Simulation summary

AlH(N(CH3)2)2 adsorbed on Al-terminated Ni2Al3(10-11) by rev-vdW-DF2 (remark: this method missed its lab check) → chemisorption or physisorption energy (negative if bound) -3.22 eV, energy of formation from Al(s), CH4(g), NH3(g) and H2(g) 0.43 eV
SiH3CH3 adsorbed on Si-terminated Mo3Si(110) precovered with 17.7 F per nm², 1.35 nm² cell by r2SCAN+rVV10//rev-vdW-DF2 (remark: the same calculation in rev-vdW-DF2 missed its lab check on clean surfaces; the surface itself rearranges) → chemisorption or physisorption energy (negative if bound) -0.25 eV
TaF5 on Al-terminated Al3Ta(110) with 2.9 I atoms per nm² preadsorbed, slab cell with a surface area of 1.4 nm² by rev-vdW-DF2 (remark: this method missed its lab check on clean surfaces; an adsorbed state may be short-lived) → chemisorption or physisorption energy (negative if bound) -2.07 eV, E_ads − E_ads(clean surface), positive if weaker 0.14 eV
Si2H6 on the (321) surface of molybdenum precovered with 10.8 fluorine atoms per nm², slab cell with a surface area of 1.11 nm² by r2SCAN+rVV10//rev-vdW-DF2 (remark: the same calculation in rev-vdW-DF2 missed its lab check on clean surfaces; an adsorbate has partly split; an adsorbed state may be short-lived; it may split as it lands) → chemisorption or physisorption energy (negative if bound) -1.61 eV, E_ads − E_ads(clean surface), positive if weaker 1.56 eV
(CH3)3CNH2 adsorbed on Ir(111) precovered with 1.9 (Cp) per nm², 1.61 nm² cell by rev-vdW-DF2 (remark: this method missed its lab check on clean surfaces; the layer has a lower arrangement that the search missed) → chemisorption or physisorption energy (negative if bound) -1.33 eV
adsorbed CH3OH on the rhodium (211) surface already bearing 1.7 methylcyclopentadienyl groups per square nanometer, slab cell with a surface area of 1.78 nm² by RPBE//rev-vdW-DF2 (remark: the same calculation in rev-vdW-DF2 missed its lab check on clean surfaces; the layer has a lower arrangement that the search missed) → chemisorption or physisorption energy (negative if bound) -0.12 eV
CF2 adsorbed on Pt(111), with a quarter layer of O in fcc hollows (2×2), coverage 0.94 per nm², intact by vdW-DF2 (remark: not checked against measurements; at best metastable, as a reacted form is lower in r2SCAN+rVV10; a bond of the surface opens) → E_slab+ads − E_slab − E_ads,free -2.48 eV
Ru(dmpd)2 adsorbed on Ru(10-11), dmpd: 2,4-dimethylpentadienyl by rev-vdW-DF2 (remark: this method missed its lab check) → chemisorption or physisorption energy (negative if bound) -1.82 eV